First-principles data

Within r²SCAN+rVV10, MoO2Cl2 adsorbed on a full inhibitor layer of 1,3-dimethylimidazol-2-ylidene (bound by IMe + H* → C5H9N2*; 0.7 per nm²) on a-SiO2 with a surface OH coverage of 4.1 per nm² (supercell area of 1.45 nm²) (remark: one patch of a glass that a learned potential made; the slab has a lower form) is found to have a d(Cl_ads–H_surf), shortest of 2.24 Å, a d(Mo_ads–O_surf), shortest of 2.06 Å, a height of the precursor's Mo relative to the undisturbed layer's topmost non-H atom of 0.6 Å and a net Bader charge of the adsorbed molecule of -0.18 e.